We ran SevenNet-0 (machine-learned potential) on Ba3HfTi2O9 in Pmm2 and found that its formation enthalpy is -3.23 eV atom⁻¹.

We ran SevenNet-l3i5 (machine-learned potential) on MgCd2ZnS4 in P3m1 and found that its formation enthalpy is -0.86 eV atom⁻¹.

We ran DFT-r2SCAN on Mg4HfSnO8 in C2/m and found that its formation enthalpy is -2.87 eV atom⁻¹.

We ran MACE-MPA-0 (machine-learned potential) on ZrSiN2 in P4/mmm and found that its formation enthalpy is -0.52 eV atom⁻¹.

When InB3P4 in Amm2 is calculated with rVV10, the formation enthalpy is 0.42 eV atom⁻¹.

When YCo6Ge6 in P6/mmm is calculated with DFT (LDA), the formation enthalpy is -0.44 eV atom⁻¹.

When MoPd2Co3Si3 in Amm2 is calculated with revTPSS (remark: doubtful: it includes the strain energy of another functional's geometry), the formation enthalpy is -0.51 eV atom⁻¹.

We ran rSCAN on W3MoN4 in P3m1 (remark: doubtful: it includes the strain energy of another functional's geometry) and found that its formation enthalpy is -0.18 eV atom⁻¹.

When Y2ScAlO6 in P-6m2 is calculated with DFT (LDA), the formation enthalpy is -3.81 eV atom⁻¹.

We ran DFT-PBEsol on Au2InSn in P4/mmm and found that its formation enthalpy is -0.08 eV atom⁻¹.

We ran DFT-PBEsol on GaAlN2 in Ima2 and found that its formation enthalpy is -1.06 eV atom⁻¹.

We ran DFT-PBEsol on La2NiSiO6 in P4/mmm (remark: not the ground state) and found that its formation enthalpy is -2.78 eV atom⁻¹.